r2SCAN+rVV10 gives a neutral vacancy on the S sublattice in Au2BaS2 (space group No. 141) (S-rich) an unrelaxed defect formation energy of 3.72 eV and a ΔM_tot of 0.0 Bohr magnetons. r2SCAN with HSE06 band edges gives interstitial O in AgAlGe2O6 (space group C2/c) (remark: further charges may be stable) a (-1/-2) double acceptor level above the valence band of 2.12 eV and a (-1/-2) double acceptor level below the conduction band of 1.12 eV. r²SCAN predicts that an electron trapped by its own lattice distortion in As3Ga5S3 (space group No. 25) (remark: no self-trapped carrier was found) has a polaron stabilization energy of 0.00 eV. HSE predicts that a pair made of a substitutional Ta impurity at the Hf site and a substitutional Al impurity at the Zr site in ordered Hf0.5Zr0.5O2 (space group No. 7) (an ordered alloy) (remark: the host may rearrange around Al_Zr–Ta_Hf(+2)) has a (+2/+1) double donor level above the valence band of 0.41 eV and a (+2/+1) double donor level below the conduction band of 5.17 eV. r2SCAN+rVV10 gives the (101) face of GeIn2Se (space group No. 122) (half a plane of In termination above Ge, from the bulk band edges) an IP of 4.77 eV. HSE gives antisite N on the Ga sublattice in ordered Ga0.125Al0.875N (space group No. 8) an emission FWHM at 300 K for hole capture in charge state -1 of 0.76 eV. r2SCAN with HSE06 band edges gives Er on Ag's site in Ag2MgSiSe3S (space group Cm) (in the growth that favours it most) (remark: further charges may be stable) an E_form (E_F at midgap) of 2.45 eV. PBE0 gives a pair made of a substitutional Ga impurity at the In site and a substitutional C impurity at the O site in bixbyite In2O3 a (+4/+3) transition level above the valence band of 2.55 eV and a (+3/+2) triple donor level above the valence band of 2.66 eV. PBE0 predicts that a substitutional La impurity at the Hf site in o-HfO2 (space group No. 29) (remark: the host may rearrange around La_Hf(+1)) has a (+1/0) donor level above the valence band of 0.97 eV. r²SCAN gives the (100) face of CePdSb2 (space group No. 129) (CePdSb2 termination above CePdSb2) an E_surf of 0.91 J m⁻². r²SCAN predicts that the (101) face of H7Mg2Sm (space group No. 92) (3 H termination above H, from the bulk band edges) (remark: 4f levels left out) has an IP of 5.64 eV. r²SCAN predicts that the (100) surface of Ta4NiP (space group P4/mcc) (ending in half a plane of P over Ta) has an E_surf of 2.54 J m⁻². r²SCAN gives F in an interstitial position in alpha-GaN (remark: F_i can rearrange into a lower defect) a (+1/-1) transition level above the valence band of 0.10 eV. r2SCAN with HSE06 band edges gives O vacancy in SrTiO3 (space group Imma) (site 8g at 0.25 0.51 0.25, in the growth that favours it most) (remark: further charges may be stable; By its imaginary polar vibration the perfect crystal would distort at 0 K, and these numbers are for the undistorted form) a charge-state +2 formation energy (E_F at the VB maximum) of -6.45 eV, a charge-state +1 formation energy (E_F at the VB maximum) of -3.07 eV and a charge-state 0 formation energy (E_F at the VB maximum) of 0.32 eV. r²SCAN gives the random-alloy phase of Pd0.746Al0.254 (space group No. 225) a ΔE_mix of -556.9 meV/atom, a regular-solution interaction parameter of -2.939 eV per shared site, a net spin magnetization of 0.00 μ_B/atom, a mass per unit volume of 9.76 g/cm³ and a (V − V_Vegard)/V_Vegard of -3.5 %. r²SCAN predicts that Bi as a dilute alloying solute in perovskite IrO3Sr (remark: it replaces Sr; with a chemical potential of -4.9 eV for the replaced atom) has a ΔH_sol (elemental solute reference) of -0.58 eV.